Computed values

Q: What does r2SCAN+rVV10 give for cubic ZnSc2Se4 [No. 227]?
A: The magnetic moment is 0.00 μB/atom.

Task: estimate the r2SCAN+rVV10 result for tetragonal CdBi2 [No. 98].
Answer: magnetic moment 0.00 μB/atom

Q: What does r2SCAN give for tetragonal Ga2TeS2 [No. 109]?
A: The magnetic moment is 0.00 μB/atom.

Task: estimate the r2SCAN result for hexagonal Sr2Rh12As7 [No. 174].
Answer: magnetic moment 0.00 μB/atom

Q: What does r2SCAN+rVV10 give for C2N2 [Pbca]?
A: The magnetic moment is 0.00 μB/atom.

Task: estimate the HSE06 result for monoclinic RbLuBeF6 [No. 11].
Answer: magnetic moment 0.00 μB/atom

Q: What does r2SCAN give for CaPdSn2 [Cmcm]?
A: The magnetic moment is 0.00 μB/atom.

Task: estimate the r2SCANh result for tetragonal ordered Mg0.6Hg0.4Se [No. 119].
Answer: magnetic moment 0.00 μB/atom

Q: What does r2SCAN give for orthorhombic CdZn2O3 [No. 36]?
A: The magnetic moment is 0.00 μB/atom.

Task: estimate the optB86b-vdW result for FeB-type YPt [Pnma].
Answer: magnetic moment 0.00 μB/atom

Q: What does r2SCAN give for cubic La3HgO [No. 221]?
A: The magnetic moment is 0.00 μB/atom.

Task: estimate the r2SCANh result for natrotantite (Na2Ta4O11).
Answer: magnetic moment 0.00 μB/atom

Q: What does r2SCAN give for LiHo4Al3 [I4/mmm] (remark: 4f moments left out)?
A: The magnetic moment is 0.00 μB/atom.

Task: estimate the PBE0 result for tetragonal silver tetrafluoroaurate (AgAuF4) [No. 140].
Answer: magnetic moment 0.00 μB/atom

Task: estimate the r2SCAN result for monoclinic AgGaTeSe [No. 9].
Answer: magnetic moment 0.00 μB/atom

Task: estimate the r2SCAN result for orthorhombic SmPdSn [No. 62] (remark: 4f moments left out).
Answer: magnetic moment 0.00 μB/atom

Q: What does r2SCAN give for monoclinic Cu2Ta4O11 [No. 15]?
A: The magnetic moment is 0.00 μB/atom.

Task: estimate the r2SCAN result for triclinic ordered LaSe1.75S0.25 [No. 1].
Answer: magnetic moment 0.00 μB/atom

Q: What does r2SCAN give for cubic ordered Ga0.25Al0.75As [No. 215]?
A: The magnetic moment is 0.00 μB/atom.

Task: estimate the r2SCAN+rVV10 result for monoclinic Tl3S2 [No. 4].
Answer: magnetic moment 0.00 μB/atom

Q: What does r2SCAN give for monoclinic lutetium oxide fluoride?
A: The magnetic moment is 0.00 μB/atom.

Task: estimate the rev-vdW-DF2 result for tetragonal lithium metaborate (LiBO2) [No. 122].
Answer: magnetic moment 0.00 μB/atom

Q: What does r2SCAN give for tetragonal Pr2WC2 [No. 136] (remark: 4f moments left out)?
A: The magnetic moment is 0.00 μB/atom.

Q: What does r2SCAN+rVV10 give for Ge2AsTe6 [C2/c]?
A: The magnetic moment is 0.00 μB/atom.

Q: What does r2SCAN+rVV10 give for AlSnF5 [Immm]?
A: The magnetic moment is 0.00 μB/atom.

Q: What does r2SCAN give for hexagonal SrNi6Ge4 [No. 187]?
A: The magnetic moment is 0.00 μB/atom.

Task: estimate the r2SCAN result for TlNb4O5F [P4/mmm].
Answer: magnetic moment 0.00 μB/atom

Q: What does r2SCAN give for hexagonal Y5Ge3 [No. 193]?
A: The magnetic moment is 0.00 μB/atom.

Task: estimate the HSE06 result for LiInSiO4 [Pnma].
Answer: magnetic moment 0.00 μB/atom

Q: What does r2SCAN give for tetragonal ordered NaIn0.5Al0.5S2 [No. 82]?
A: The magnetic moment is 0.00 μB/atom.

Task: estimate the r2SCAN result for hexagonal Hf2Sn [No. 194].
Answer: magnetic moment 0.00 μB/atom

Task: estimate the r2SCAN result for alpha-Sr2VO4 [No. 139] (remark: the magnetic order is undecided).
Answer: magnetic moment 0.14 μB/atom